First-principles data

## Cu5Se2O in P21/m, I substituting for Se, 1 in 8
SG4 results
density of states within about 0.4 eV of the Fermi level: 0.345 states/eV per atom

## Ni2Cu2Al3(11-20) surface in R3m, 4.0-Å-thick slab
HSE06 hybrid DFT results
density of states within about 0.2 eV of the Fermi level: 0.394 states/eV per atom

## CaMg2Al2N4 in Cm, N-site O (site 3 of 4), 8.33% O substitution
HSE06 hybrid DFT results
calculated widest gap near the Fermi level: 2.761 eV
calculated gap between filled and empty levels: 0.000 eV

## Sc3In3Ga2N8 in C2/m, N-site S (site 5 of 5), 1 out of 24
GGA-PBEsol results
substitution energy: 1.1 eV